First-principles data

1. polar orthorhombic (Pca21) Hf0.5Zr0.5O2 with Se on 3.12% of the anion sites, stress-free, one quasi-random Hf16Zr16O62Se2 cell: DFT (PBEsol) mean static dielectric constant at fixed strain 26.7, ε_11^S (static, a = long axis) 23.2, clamped static relative permittivity along b 27.7, low-frequency dielectric constant along [001], the polar axis, at constant strain 29.3
2. perovskite SrTiO3 with 1 La for Sr and 1 Al for Ti in 4 formula units, lowest arrangement found, (001) film at +2% biaxial strain, space group P1, pseudocubic axes a ≤ b, single domain at 0 K and fixed strain: DFT-LDA (remark: the same calculation in r2SCAN+rVV10 missed its lab check; functionals disagree on how polar it is; for one orientation of the dopants; the cell is polar, so this may be a frozen ferroelectric's response; its symmetry isn't settled; omits the quantum motion that keeps real SrTiO3 non-polar) average static dielectric constant 302, static dielectric constant ε_s normal to the film plane 49.7, static dielectric tensor component ε_aa 207, total (electronic + ionic) dielectric constant along b 650, zero-frequency relative permittivity for E ∥ c 49.6
3. Hf0.5Zr0.5O2:Ba (Pca2₁, 6.25% cation-site substitution, 3.12% of O sites vacant for charge balance), (111) film at -2% biaxial strain, one quasi-random Hf15Zr15Ba2O62 cell: DFT-LDA (remark: not checked against measurements) mean static dielectric constant at fixed strain 22.7, out-of-plane static relative permittivity of the film, strain-clamped 24.7, direction-averaged optical permittivity 5.29, ε_11^S (static, a = long axis) 20.0, clamped static relative permittivity along b 22.1, low-frequency dielectric constant along [001], the polar axis, at constant strain 26.1
4. rock-salt MgO with 1 Be for Mg in 16 formula units, (111) film at +1% biaxial strain, space group Cm, pseudocubic axes a ≤ b ≤ c, single domain at 0 K and fixed strain: DFT (PBEsol) (remark: the same calculation in r2SCAN+rVV10 missed its lab check; r2SCAN+rVV10 misses the rise in permittivity seen in real (Be,Mg)O films) average static dielectric constant 10.8, static dielectric constant ε_s normal to the film plane 10.6, static dielectric tensor component ε_aa 10.7, total (electronic + ionic) dielectric constant along b 10.8, zero-frequency relative permittivity for E ∥ c 10.8
5. perovskite phase of CaTiO3, (110) film at 0% biaxial strain, space group P-1, pseudocubic axes a ≤ b, single domain at 0 K and fixed strain: DFT (PBEsol) (remark: the same calculation in r2SCAN+rVV10 missed its lab check; a very soft mode makes the permittivity uncertain normal to the film; functionals disagree over twofold along one direction; r2SCAN+rVV10 overestimates undoped CaTiO3's permittivity) average static dielectric constant 1300, static dielectric constant ε_s normal to the film plane 1230, static dielectric tensor component ε_aa 570, total (electronic + ionic) dielectric constant along b 2180, zero-frequency relative permittivity for E ∥ c 1170
6. P21/c monoclinic phase of HfO2 with Ti dopants occupying 6.25% of cation sites, clamped to the polar phase's (111) plane at +3% biaxial strain, in its own lowest orientation, one quasi-random Hf30Ti2O64 cell: DFT (PBEsol) (remark: not checked against measurements) mean static dielectric constant at fixed strain 21.0, static ε_zz at fixed strain, z along the film normal, the long axis at about 55° and the twofold axis at about 55° to z, and z within the obtuse angle 21.3, direction-averaged optical permittivity 5.23, lowest principal low-frequency permittivity at constant strain, electronic plus ionic 16.3, middle principal static relative permittivity at fixed strain 22.3, maximum principal value of the clamped static dielectric tensor (constant strain) 24.5
7. rutile-phase TiO2 containing 2 Al in place of Ti and 1 vacant O site per 8 formula units, lowest arrangement found, (110) film at 0% biaxial strain, space group Cm, the ideal rutile cell's axes a ≤ b, single domain at 0 K and fixed strain: DFT-LDA (remark: the same calculation in r2SCAN+rVV10 missed its lab check; undoped rutile TiO2 comes out much too soft) average static dielectric constant 43.2, static dielectric constant ε_s normal to the film plane 34.8, static dielectric tensor component ε_aa 31.3, total (electronic + ionic) dielectric constant along b 31.3, zero-frequency relative permittivity for E ∥ c 67.0
8. Sn:HfO2, monoclinic P21/c, with Sn on 6.25% of cation sites and uncompensated V_O on 1.56% of O sites, stress-free, one quasi-random Hf30Sn2O63 cell: hybrid DFT (HSE06) (remark: not checked against measurements) mean static dielectric constant at fixed strain 17.7, direction-averaged optical permittivity 4.36, lowest principal low-frequency permittivity at constant strain, electronic plus ionic 14.9, middle principal static relative permittivity at fixed strain 18.2, maximum principal value of the clamped static dielectric tensor (constant strain) 20.0
9. O-deficient, Gd-doped monoclinic ZrO2 (P21/c), 12.5% of cation sites holding Gd and 3.12% of O sites empty for charge neutrality, clamped to the polar phase's (001) plane at -2% biaxial strain, in its own lowest orientation, one quasi-random Zr28Gd4O62 cell: DFT (r2SCAN) (remark: not checked against measurements) mean static dielectric constant at fixed strain 19.2, static relative permittivity perpendicular to the film plane, strain held fixed, long axis along the normal and twofold axis lying in the plane 16.9, direction-averaged optical permittivity 4.74, lowest principal low-frequency permittivity at constant strain, electronic plus ionic 16.7, middle principal static relative permittivity at fixed strain 19.9, maximum principal value of the clamped static dielectric tensor (constant strain) 20.9
10. Hf0.5Zr0.5O2 with the monoclinic P21/c structure and dual cation substitution by Y (6.25%) and Ta (6.25%), clamped to the polar phase's (001) plane at 0% biaxial strain, in its own lowest orientation, one quasi-random Hf14Zr14Y2Ta2O64 cell: r²SCAN+rVV10 (remark: not checked against measurements) mean static dielectric constant at fixed strain 19.0, static relative permittivity perpendicular to the film plane, strain held fixed, long axis along the normal and twofold axis lying in the plane 15.7, direction-averaged optical permittivity 4.77, lowest principal low-frequency permittivity at constant strain, electronic plus ionic 15.4, middle principal static relative permittivity at fixed strain 20.4, maximum principal value of the clamped static dielectric tensor (constant strain) 21.1
11. anatase polymorph of TiO2 with 2 Sc and 2 Sb incorporated substitutionally at Ti sites for every 8 formula units, lowest arrangement found, stress-free, space group P2221, the ideal anatase cell's axes a ≤ b, single domain at 0 K and fixed strain: DFT (PBEsol) (remark: the same calculation in r2SCAN+rVV10 missed its lab check) average static dielectric constant 19.9, static dielectric tensor component ε_aa 20.8, total (electronic + ionic) dielectric constant along b 20.8, zero-frequency relative permittivity for E ∥ c 18.2
12. Ga/Ta co-substituted Pca2₁ Hf0.5Zr0.5O2 (Ga on 12.5% of cation sites, Ta on 12.5% of cation sites), stress-free, one quasi-random Hf12Zr12Ga4Ta4O64 cell: DFT (r2SCAN) (remark: the polar phase is strongly distorted) mean static dielectric constant at fixed strain 33.0, ε_11^S (static, a = long axis) 19.0, clamped static relative permittivity along b 35.8, low-frequency dielectric constant along [001], the polar axis, at constant strain 44.3
13. tetragonal (P42/nmc) phase of Hf0.5Zr0.5O2 doped with Yb on 18.8% of cation sites, with 4.69% of the O sites vacant for charge compensation, stress-free, one quasi-random Hf13Zr13Yb6O61 cell: hybrid DFT (HSE06) (remark: the same calculation in r2SCAN+rVV10 missed its lab check; the tetragonal cell is distorted, and is tetragonal only on average; nearer to cubic than to tetragonal) mean static dielectric constant at fixed strain 28.6, lowest principal low-frequency permittivity at constant strain, electronic plus ionic 26.3, middle principal static relative permittivity at fixed strain 28.0, maximum principal value of the clamped static dielectric tensor (constant strain) 31.6
14. anatase TiO2 with 1 Hf for Ti in 16 formula units, stress-free, space group P-4m2, the ideal anatase cell's axes a ≤ b, single domain at 0 K and fixed strain: r²SCAN+rVV10 with PBEsol's Born charges and ε∞ (remark: this method missed its lab check) average static dielectric constant 50.1, static dielectric tensor component ε_aa 61.9, total (electronic + ionic) dielectric constant along b 61.9, zero-frequency relative permittivity for E ∥ c 26.4
15. Hf0.5Zr0.5O2 in the tetragonal P42/nmc phase with 9.38% titanium substitution on the cation sublattice, stress-free, one quasi-random Zr15Hf14Ti3O64 cell: DFT (r2SCAN) (remark: the same calculation in r2SCAN+rVV10 missed its lab check; the tetragonal cell is distorted, and is tetragonal only on average) mean static dielectric constant at fixed strain 42.1, lowest principal low-frequency permittivity at constant strain, electronic plus ionic 18.3, middle principal static relative permittivity at fixed strain 38.8, maximum principal value of the clamped static dielectric tensor (constant strain) 69.1
16. perovskite phase of LaAlO3, (001) film at +3% biaxial strain, space group Imma, pseudocubic axes a ≤ b, single domain at 0 K and fixed strain: r²SCAN+rVV10 with PBEsol's Born charges and ε∞ (remark: not checked against measurements) average static dielectric constant 32.0, static dielectric constant ε_s normal to the film plane 23.6, static dielectric tensor component ε_aa 36.2, total (electronic + ionic) dielectric constant along b 36.3, zero-frequency relative permittivity for E ∥ c 23.6
17. O-deficient, Pb-doped monoclinic ZrO2 (P21/c), 3.12% of cation sites holding Pb and 1.56% of O sites empty for charge neutrality, stress-free, one quasi-random Zr31PbO63 cell: DFT (PBEsol) mean static dielectric constant at fixed strain 21.3, lowest principal low-frequency permittivity at constant strain, electronic plus ionic 17.5, middle principal static relative permittivity at fixed strain 22.4, maximum principal value of the clamped static dielectric tensor (constant strain) 23.8
18. monoclinic (P21/c) HfO2 with Ca on 3.12% of the cation sites and compensating vacancies on 1.56% of the O sites, clamped to the polar phase's (111) plane at +2% biaxial strain, in its own lowest orientation, one quasi-random Hf31CaO63 cell: DFT (PBEsol) (remark: not checked against measurements) mean static dielectric constant at fixed strain 19.0, static ε_zz at fixed strain, z along the film normal, the long axis at about 55° and the twofold axis at about 55° to z, and z within the obtuse angle 20.1, direction-averaged optical permittivity 5.04, lowest principal low-frequency permittivity at constant strain, electronic plus ionic 15.9, middle principal static relative permittivity at fixed strain 20.4, maximum principal value of the clamped static dielectric tensor (constant strain) 20.8
19. Zr-substituted perovskite SrTiO3 (1 Zr on Ti sites per 4 formula units), (110) film at 0% biaxial strain, space group P1, pseudocubic axes a ≤ b, single domain at 0 K and fixed strain: DFT (PBEsol) (remark: the same calculation in r2SCAN+rVV10 missed its lab check; a very soft mode makes the permittivity uncertain normal to the film; for one orientation of the dopants; the cell is polar, so this may be a frozen ferroelectric's response; omits the quantum motion that keeps real SrTiO3 non-polar) average static dielectric constant 73.9, static dielectric constant ε_s normal to the film plane 76.8, static dielectric tensor component ε_aa 80.6, total (electronic + ionic) dielectric constant along b 88.3, zero-frequency relative permittivity for E ∥ c 52.7
20. Ge-substituted anatase TiO2 (6 Ge on Ti sites per 8 formula units), one quasi-random cell, stress-free, space group C2/m, the ideal anatase cell's axes a ≤ b, single domain at 0 K and fixed strain: r²SCAN+rVV10 with PBEsol's Born charges and ε∞ (remark: this method missed its lab check) average static dielectric constant 14.2, static dielectric tensor component ε_aa 15.1, total (electronic + ionic) dielectric constant along b 16.4, zero-frequency relative permittivity for E ∥ c 11.0
21. O-deficient, Zn-doped monoclinic Hf0.5Zr0.5O2 (P21/c), 9.38% of cation sites holding Zn and 4.69% of O sites empty for charge neutrality, stress-free, one quasi-random Zr15Hf14Zn3O61 cell: DFT (PBEsol) mean static dielectric constant at fixed strain 19.2, lowest principal low-frequency permittivity at constant strain, electronic plus ionic 16.7, middle principal static relative permittivity at fixed strain 20.3, maximum principal value of the clamped static dielectric tensor (constant strain) 20.8
22. Hf0.5Zr0.5O2:Ba (Pca2₁, 3.12% cation-site substitution, 1.56% of O sites vacant for charge balance), (001) film at +3% biaxial strain, one quasi-random Zr16Hf15BaO63 cell: r²SCAN+rVV10 (remark: not checked against measurements) mean static dielectric constant at fixed strain 28.4, out-of-plane static relative permittivity of the film, strain-clamped 30.3, direction-averaged optical permittivity 4.83, ε_11^S (static, a = long axis) 22.0, clamped static relative permittivity along b 32.9, low-frequency dielectric constant along [001], the polar axis, at constant strain 30.3
23. polar orthorhombic (Pca21) ZrO2 with Ti on 12.5% of the cation sites, (001) film at +2% biaxial strain, one quasi-random Zr28Ti4O64 cell: DFT-LDA (remark: not checked against measurements) mean static dielectric constant at fixed strain 32.2, out-of-plane static relative permittivity of the film, strain-clamped 34.5, direction-averaged optical permittivity 5.72, ε_11^S (static, a = long axis) 24.8, clamped static relative permittivity along b 37.3, low-frequency dielectric constant along [001], the polar axis, at constant strain 34.5
24. Gd/Ta co-substituted Pca2₁ Hf0.5Zr0.5O2 (Gd on 3.12% of cation sites, Ta on 3.12% of cation sites), stress-free, one quasi-random Hf15Zr15GdTaO64 cell: DFT-LDA mean static dielectric constant at fixed strain 23.1, ε_11^S (static, a = long axis) 20.4, clamped static relative permittivity along b 25.5, low-frequency dielectric constant along [001], the polar axis, at constant strain 23.4
25. a (001) superlattice of rutile TiO2 and HfO2, 2 and 1 cation planes in turn, stress-free, space group P21/c, the ideal rutile cell's axes a ≤ b, single domain at 0 K and fixed strain: r²SCAN+rVV10 with PBEsol's Born charges and ε∞ (remark: this method missed its lab check; the rutile cell can't hold a distortion that may lower it; functionals give different space groups; undoped rutile TiO2 comes out much too soft) average static dielectric constant 96.5, out-of-plane static dielectric constant 89.8, static dielectric tensor component ε_aa 94.8, total (electronic + ionic) dielectric constant along b 105, zero-frequency relative permittivity for E ∥ c 89.8
26. TiO2:W (anatase, 2 W in place of Ti plus 1 vacant Ti site per 8 f.u.), lowest arrangement found, stress-free, space group P2, the ideal anatase cell's axes a ≤ b, single domain at 0 K and fixed strain: DFT-LDA (remark: the same calculation in r2SCAN+rVV10 missed its lab check) average static dielectric constant 40.7, static dielectric tensor component ε_aa 51.5, total (electronic + ionic) dielectric constant along b 51.5, zero-frequency relative permittivity for E ∥ c 19.1
27. Al-substituted perovskite SrTiO3 (1 Al_Ti + 1 H_i per 8 f.u.), lowest arrangement found, stress-free, space group P1, pseudocubic axes a ≤ b ≤ c, single domain at 0 K and fixed strain: DFT (PBEsol) (remark: the same calculation in r2SCAN+rVV10 missed its lab check; a very soft mode makes the permittivity uncertain along one axis; functionals disagree over twofold along one direction; the cell is polar, so this may be a frozen ferroelectric's response; omits the quantum motion that keeps real SrTiO3 non-polar) average static dielectric constant 343, static dielectric tensor component ε_aa 130, total (electronic + ionic) dielectric constant along b 107, zero-frequency relative permittivity for E ∥ c 790
28. Y/Ta co-substituted Pca2₁ ZrO2 (Y on 3.12% of cation sites, Ta on 3.12% of cation sites), stress-free, one quasi-random Zr30YTaO64 cell: DFT (PBEsol) mean static dielectric constant at fixed strain 26.5, ε_11^S (static, a = long axis) 22.8, clamped static relative permittivity along b 29.2, low-frequency dielectric constant along [001], the polar axis, at constant strain 27.6
29. rutile TiO2 with 1 Y for Ti and 1 V for Ti in 8 formula units, lowest arrangement found, stress-free, space group Cm, the ideal rutile cell's axes a ≤ b, single domain at 0 K and fixed strain: r²SCAN+rVV10 with PBEsol's Born charges and ε∞ (remark: this method missed its lab check; functionals give different forms of the rutile cell; the cell is polar, so this may be a frozen ferroelectric's response; undoped rutile TiO2 comes out much too soft) average static dielectric constant 62.7, static dielectric tensor component ε_aa 56.0, total (electronic + ionic) dielectric constant along b 56.0, zero-frequency relative permittivity for E ∥ c 76.0
30. monoclinic (P21/c) ZrO2 with Y on 6.25% of the cation sites and compensating vacancies on 1.56% of the O sites, with the dopants filling adjacent cation planes in turn, normal to the polar phase's b axis, stress-free, Zr30Y2O63 cell: DFT (PBEsol) mean static dielectric constant at fixed strain 20.4, direction-averaged optical permittivity 5.21, lowest principal low-frequency permittivity at constant strain, electronic plus ionic 16.9, middle principal static relative permittivity at fixed strain 21.3, maximum principal value of the clamped static dielectric tensor (constant strain) 22.9
31. P21/c monoclinic phase of Hf0.5Zr0.5O2 with Ti dopants occupying 3.12% of cation sites, stress-free, one quasi-random Zr16Hf15TiO64 cell: DFT (r2SCAN) mean static dielectric constant at fixed strain 19.5, lowest principal low-frequency permittivity at constant strain, electronic plus ionic 15.9, middle principal static relative permittivity at fixed strain 20.3, maximum principal value of the clamped static dielectric tensor (constant strain) 22.3
32. tetragonal P42/nmc phase of ZrO2 with Al (3.12% of cation sites) and Y (3.12% of cation sites), charge-balanced by vacancies on 1.56% of the O sublattice, stress-free, one quasi-random Zr30AlYO63 cell: DFT (PBEsol) (remark: the same calculation in r2SCAN+rVV10 missed its lab check) mean static dielectric constant at fixed strain 44.0, lowest principal low-frequency permittivity at constant strain, electronic plus ionic 21.3, middle principal static relative permittivity at fixed strain 53.0, maximum principal value of the clamped static dielectric tensor (constant strain) 57.8